Computed values

With DFT (PBEsol), we obtain for Pt2 Rh1 Zn1 (space group I4/mmm) a magnetic moment of 0.1 μB per atom.
Calculations on a film with its surfaces parallel to the (110) planes of Ca1 In1 La1 Zn1 (approximately 8 Å thick, with Eu on the outermost Ca sites) with DFT (PBEsol) yield a magnetic moment of 1.2 μB per atom.
Calculations on the (001) surface of NiCu (space group I41/amd) (15.7 Å film) with AM05 yield a magnetic moment of 0.1 μB per atom.
Calculations on the (110) Co2 Cu1 Pt2 surface (space group Imm2) (6.4 Å slab) with hybrid DFT (HSE06) (remark: doubtful: the run may have ended in a false, metastable or unconverged electronic or spin state) yield a magnetic moment of 1.0 μB per atom.
With r2SCAN+rVV10, we obtain for Cu1 Fe1 Hf2 (space group Fm-3m) a magnetic moment of 0.1 μB per atom.
With DFT (r2SCAN), we obtain for Rh1 Sm1 (space group Pm-3m) a magnetic moment of 2.7 μB per atom.
Calculations on Co1 Rh4 (space group C2/m) with DFT (LDA) yield a magnetic moment of 0.3 μB per atom.
Calculations on the (101) surface of Mn3B2 (space group P4/mbm) (6.4 Å film) with HISS yield a magnetic moment of 2.0 μB per atom.
Calculations on the (10-11) surface of CoAs2O6 (space group P-31m) (9.1 Å film) with r2SCAN+rVV10 (remark: not the ground state) yield a magnetic moment of 0.3 μB per atom.
With r2SCAN+D3(BJ), we obtain for a sheet of PbMn2Br6 (space group C2/m) (2 layers) a magnetic moment of 1.1 μB per atom.
Calculations on the (11-20) surface of La2FeCoO6 (space group R-3) (10.9 Å film) with hybrid DFT (HSE06) yield a magnetic moment of 0.6 μB per atom.
Calculations on Gd2TaNbO8 (space group P2) with DFT (PBEsol) yield a magnetic moment of 1.2 μB per atom.
Calculations on the (11-20) C1 Cr1 Mo1 N1 surface (space group P-3m1) (5.5 Å slab) with DFT (PBEsol) yield a magnetic moment of 0.2 μB per atom.
Calculations on Al3 C4 Fe1 La4 N4 (space group I-42m) with hybrid DFT (HSE06) yield a magnetic moment of 0.1 μB per atom.
Calculations on Fe5 Ir4 (space group I4/mmm) with DFT (PBEsol) yield a magnetic moment of 0.9 μB per atom.
Calculations on the (100) Fe2 Ni1 Pt1 surface (space group I-4m2) (5.5 Å slab) with HSEsol yield a magnetic moment of 2.0 μB per atom.